DFT results

[r2SCAN-D4//ωB97X-D3(BJ)] gas-phase dissociative ionization e⁻ + TiEtCl → TiEt + Cl⁺ + 2 e⁻ (remark: not checked against measurements): thermodynamic energy threshold E_thr at 0 K = 18.09 eV
[optB88-vdW//rev-vdW-DF2] Mo(CH2CHCHCH2)3(g) + 12 H2O(g) → Mo(s) + 12 CO(g) + 21 H2(g) (remark: this method missed its lab check, putting depositions too far uphill): electronic energy of reaction = 17.80 eV, reaction free energy at 200 °C with each gas at 1 bar = 0.74 eV, reaction free energy at 300 °C with each gas at 1 bar = -1.90 eV, reaction free energy at 400 °C with each gas at 1 bar = -4.58 eV
[transition-state theory on rev-vdW-DF2//r2SCAN+rVV10] clean Si(100)-p(2×2) with buckled dimers, reaction Si2H6 → SiH2(SiH3)* + H*, 1.18 nm² cell, gas at 10 Pa (remark: this method missed its lab check on sticking probabilities; a lower path may exist): kB T² d ln k/dT for the reaction from the adsorbed state at 250 °C = 0.13 eV, log k (base 10, k in s⁻¹) for the surface reaction from the adsorbed state at 250 °C = 10.1, log10 of the rate constant of the reverse reaction in s⁻¹ at 250 °C = -2.6, log10 of the forward rate per site in s⁻¹ at 250 °C, ignoring the reverse reaction = 3.7
[r2SCAN] InGaZnO4 in a low-density amorphous state at 5.24 g/cm³, O atom (bonded to 2 In, 1 Ga and 1 Zn; 3.71 Å from the defect) at an O vacancy (charge 0; the missing O was bonded to 2 In and 2 Zn; nearest metals In at 1.5 Å, Zn at 2.3 Å, In at 2.3 Å, Zn at 3.3 Å and Ga at 3.4 Å) (remark: such values missed their lab check; a learned potential made the glass; the sign means little, as η is near 1): ¹⁷O quadrupolar coupling constant C_Q = -1.58 MHz, quadrupole asymmetry parameter η = 0.94
[HSE06 on r2SCAN geometries] amorphous In-Ga-Zn-O (In:Ga:Zn = 1:2:1), H atom (neighbours Ga at 1.60 Å (which has 4 O), Zn at 1.92 Å (4 O), In at 2.43 Å (3 O); nearest O at 2.37 and 2.40 Å) at an O vacancy holding one H (charge -1; as H on metal; the missing O was bonded to 1 In and 2 Ga; nearest metals In at 1.6 Å, Ga at 1.7 Å, Ga at 2.0 Å, Zn at 3.4 Å and In at 3.8 Å) (remark: such values missed their lab check, which had only other elements; a learned potential made the glass; metals trap two of the electrons, and in HSE06 such forms are almost never as stable as charge +1): C_Q (e²qQ/h) of ²H = 0.078 MHz, quadrupole asymmetry parameter η = 0.20
[HISS] vacant O site with nitrogen introduced, located close to where amorphous Al2O3 meets the (001) face of bixbyite In2O3, 0.1 Å into the amorphous Al2O3 from interface 1 (remark: one site in one model; a metastable level in HSE06; includes a wider rearrangement of the stack; the same calculation in HSE06 missed its lab check): E(+2/+1) − EV in bixbyite In2O3 = 3.55 eV, E(+1/0) − EV in bixbyite In2O3 = 2.78 eV
[PBE0-D3(BJ)] gaseous Hdmap, Hdmap: 1-dimethylamino-2-propanol: shortest C–H bond = 1.090 Å, d_max(C-H) = 1.10 Å, nearest-neighbor C-C distance = 1.510 Å, d_max(C-C) = 1.52 Å, d_C-O = 1.41 Å, d_O-H = 0.97 Å
[PBE0-D3(BJ)] gas-phase reaction Ir(hfac)(cod) + H2 → IrH(cod) + Hhfac, cod: 1,5-cyclooctadiene, hfac: hexafluoroacetylacetonato: transition-state imaginary wavenumber (magnitude) = 941 cm⁻¹, breaking H-H bond length in the transition state = 1.042 Å, breaking Ir-O bond length in the transition state = 3.076 Å, O···H separation in the TS structure for the nascent bond = 1.264 Å, Ir···H separation in the TS structure for the nascent bond = 1.676 Å
[r2SCAN+rVV10] polar orthorhombic (Pca21) HfO2 with Ca on 3.12% of the cation sites, compensating vacancies on 1.56% of the O sites and uncompensated vacancies on 1.56% of the O sites, stress-free, one quasi-random Hf31CaO62 cell, uniform polarization reversal with oxygen crossing the cation planes, through Pbcm: mean displacement of the anion sublattice relative to the cation sublattice = 0.702 Å, effective charge per anion over the polarization reversal path = -2.02 e
[B2GP-PLYP-D3(BJ)//ωB97X-D3(BJ)] gas-phase dissociative ionization e⁻ + dioxane → C4H7O2⁺ (SMILES [CH]1COCCO1) + H + 2 e⁻, parent molecule: 1,4-dioxane (remark: this method's mean absolute error is over its lab check's limit): thermodynamic energy threshold E_thr at 0 K = 10.41 eV
[PBEsol + Landauer transport] the fcc Cu(111) / 3 Si atoms per nm² / fcc Cu(111) junction, listed from the bottom up, close-packed rows parallel, the two leads twinned (remark: the same calculation in r2SCAN missed its lab check on sharp joins of pure metals; an idealized interface): area-normalized resistance = 0.127 fΩ m², average reflection probability R = 12.4 %, areal Landauer conductance = 0.9762 ×10¹⁵ S/m²
[PBEsol] perovskite SrTiO3 with 1 Sr replaced by La and 1 Ti by Al in a supercell of 4 formula units, lowest arrangement found, (001) film at -1% biaxial strain, space group P2 (remark: not checked against measurements; for one orientation of the dopants): minimum Γ-point optical phonon wavenumber (20-atom cell, without LO/TO splitting) = 42 cm⁻¹, frequency of the highest zone-center optical mode (20 atoms per cell, no LO/TO splitting) = 814 cm⁻¹
[r2SCAN+rVV10//rev-vdW-DF2] CH3 adsorbed on Al/Co-terminated CoAl(110) (remark: the same calculation in rev-vdW-DF2 missed its lab check on binding energies; the slab's lower magnetic state isn't used): Gibbs free energy change on adsorption (harmonic) at 200 °C and 10 Pa = -1.09 eV, Gibbs free energy change on adsorption (harmonic) at 300 °C and 10 Pa = -0.85 eV, Gibbs free energy change on adsorption (harmonic) at 400 °C and 10 Pa = -0.60 eV
[HSE06 on r2SCAN+rVV10 geometries] scandium-doped ZrO2 in the polar Pca2_1 phase, Sc on 6.25% of cation sites with compensating V_O on 1.56% of O sites, (111) film at -3% biaxial strain, one quasi-random Zr30Sc2O63 cell, lowest unconstrained path found for polarization reversal in 32 formula units (remark: not checked against measurements; the path passes a structure below both polar states): polarization switching barrier = 4.5 meV per formula unit
[rev-vdW-DF2] the reaction HF* → F* + H* on Ni/Si-terminated NiSi(111): F-H bond length in the transition state (breaking bond) = 1.07 Å, magnitude of the imaginary vibrational wavenumber at the saddle point, slab kept rigid = 317 cm⁻¹, net Bader charge on the adsorbate in the activated complex = -0.26 e, ZPE difference between transition state and initial state = -0.09 eV
[r2SCAN+rVV10] Hf0.5Zr0.5O2 with the monoclinic P21/c structure, Ca acceptors on 3.12% of the cation sublattice, O-site vacancies (1.56%) providing charge compensation, clamped to the polar phase's (001) plane at +1% biaxial strain, in its own lowest orientation, one quasi-random Zr16Hf15CaO63 cell: lattice angle β = 99.0 °, volume per cation = 34.98 Å3, half the trace of the in-plane stress tensor (tensile positive) = 3.1 GPa
[HSE06 + Boltzmann transport with a constant mean free path] InSe2Ta (P-6m2), r2SCAN structure (remark: not checked against measurements; the lattice has imaginary phonons at 295 K in one or more functionals): three-axis average of the transverse orbital MR at a field-mean free path product of 100 T nm = 1.1 %, three-axis average of the transverse orbital MR at a field-mean free path product of 1000 T nm = 34 %, ordinary (orbital) longitudinal magnetoresistance averaged over three axes at a field–mean-free-path product of 100 T nm = 0.36 %, ordinary (orbital) longitudinal magnetoresistance averaged over three axes at a field–mean-free-path product of 1000 T nm = 6.8 %
[r2SCAN+rVV10//rev-vdW-DF2] H loss from Ta(NH3)I5* to give Ta(NH2)I5* and H* on the N-terminated (10-11) facet of epsilon-TaN (remark: this method puts whole depositions too far uphill): energy change of the surface reaction, each species adsorbed on its own = -0.97 eV
[HSE06 (relaxed in HSE06)] substitutional fluorine impurity (F_O) in an amorphous oxide of In and Ga in the atomic ratio 2:1, Fermi level at the conduction band minimum, against ½F2 and ½O2 (remark: a learned potential made the glass; not checked against measurements; some of its traps are shallow in r2SCAN, and may ionise in a larger cell): formation energy standard deviation among defect sites, charge -1 = 0.54 eV
[HSE06] gallium nitride, oxygen in an interstitial position, charge -2: minimum principal value of the onsite force-constant tensor Φii of the oxygen atom = 14.1 eV/Å², middle eigenvalue of the on-site force-constant matrix of O = 22.0 eV/Å², on-site spring constant k_max of oxygen in the direction of greatest stiffness = 22.0 eV/Å²
[BEEF-vdW on rescaled rev-vdW-DF2 geometries] substitutional Ta at the Pt site 1.0 Å below the Si-terminated PtSi(011) surface, axes b < a < c (remark: the same calculation in rev-vdW-DF2 missed its lab check on pure metals): formation energy of substitutional Ta on the Pt site (referenced to the elemental solids) = 1.61 eV, ΔE_seg (this site minus the equivalent site at 4.0 Å depth) = 0.54 eV
[ωB97M(2)//PBE0-D3(BJ)] the gas-phase reaction TeH(NEt2) → TeH2 + EtN=CHMe (remark: not checked against measurements): enthalpy change of the reaction at 298 K = 22.0 kJ mol⁻¹
[HSE06 on r2SCAN geometries] amorphous In-Ga-O with In:Ga = 3:1, O atom (bonded to 3 In and 1 Ga; 2.98 Å from the defect) at an O vacancy (charge 0; the missing O was bonded to 1 In and 2 Ga; nearest metals Ga at 1.6 Å, Ga at 1.9 Å, In at 2.0 Å, Ga at 3.2 Å and In at 3.2 Å) (remark: such values missed their lab check; a learned potential made the glass): ¹⁷O quadrupolar coupling constant C_Q = -2.68 MHz
[PBEsol] carbon (Fd-3m), substitutional cadmium, charge +1, 3 unpaired electrons (remark: its small supercell probably lowers the symmetry; from a small supercell, whose images affect the defect strongly): shortest Cd–C distance around Cd (×4) = 1.92 Å, Cd–C stretching force constant for the 4 nearest C neighbors = 24.1 eV/Å²
[PBEsol ΔSCF on r2SCAN+rVV10 geometries] pristine RuAl (110) facet, P atom (bonded to 3 H, and to Ru of the surface) of intact adsorbed PH3, coverage 1.00 per nm² (remark: not checked against measurements; at best metastable, as a reacted form is lower): shift in P 2p3/2 core ionisation energy (binding energy plus adsorbate-free surface work function) relative to phosphorus attached to 3 H in PH3 gas = -1.71 eV
[scalar-relativistic CCSD(T)] two-atom system of uncharged Cu and Sr in free space, lowest electronic state found, classical scattering by the repulsive part of the potential, by centre-of-mass energy (remark: not checked against measurements; less sure, as one determinant describes the pair poorly): elastic momentum-transfer cross section Qm at 100 eV = 3.86 Å², elastic momentum-transfer cross section Qm at 300 eV = 2.41 Å², elastic momentum-transfer cross section Qm at 1000 eV = 1.37 Å², elastic momentum-transfer cross section Qm at 3000 eV = 0.717 Å²
[r2SCAN] O vacancy near the interface of SiO2-on-Si(001) (structure model 2), 1.4 Å into the Si from interface 1, total charge 0, reaction: Si-Si + H2 → Si-H + H-Si (remark: one path at one site in one model; may include a change elsewhere in the stack; the reactants have a lower arrangement; not checked against measurements): initial-state energy relative to the isolated neutral site and gas-phase H2 = 0.11 eV
[r2SCAN on r2SCAN+rVV10 geometries] a-ZrSiO4, reaction Zr-O + H2O → Zr-OH + H-O of one molecule with one Zr-O bond, at one 2.09 Å bond picked for a low transition state, with the attacked Zr bonded to 5 O, and the leaving O to 3 Zr at angles of 98° and 149° to the bond (remark: barely checked against measurements; a learned potential made the glass; other bonds change too; probably about 0.2 eV too low, to judge by coupled cluster on molecules; the search is unsure in glasses with a metal; the attacked bond doesn't fully break): relative TS energy ΔETS (w.r.t. the gas-phase reactant and guest-free glass) = -0.75 eV, ETS − E(lowest state of the molecule beside the bond) = 0.40 eV
[ωB97M-V//r2SCAN+rVV10] amorphous HfO2 with 6.7 OH per nm², reaction O-[C6H11]* + Hf(NMe2)4 → O-Hf(NMe2)3* + [C6H11]NMe2 (Hf(NMe2)4 = tetrakis(dimethylamido)hafnium) at a full inhibitor layer of 3-hexyne (bound by hexyne + H* → C6H11*; 2.5 per nm²), less one molecule per cell,, 1.19 nm² cell (remark: not checked against measurements; an unconfirmed saddle; one patch of a glass that a learned potential made): TS energy relative to separated reactants = -0.11 eV, activation energy from the adsorbed state = 1.08 eV
[r2SCAN+rVV10//rev-vdW-DF2] surface decomposition of (CH3)3CN* to CH3C(CH2)(CH3)N* + H* on the Si termination of TaSi2(10-12) (remark: the same calculation in rev-vdW-DF2 missed its lab check; the surface itself rearranges): energy barrier for the surface reaction from the adsorbed initial state = 1.63 eV
[LDA on r2SCAN geometries] AuCu (P4/mmm), antiphase boundary with (111) as its boundary plane, with a shift of 1/2[10-1] (remark: the same calculation in r2SCAN missed its lab check): fault energy per unit area = 52.7 mJ/m²
[PBE0-D3(BJ)] gas-phase reaction SiCl2I2 → SiCl2I + I: molar reaction enthalpy at 298 K = 281.8 kJ mol⁻¹, ΔS at 298 K and 1 bar = 145 J/(mol K)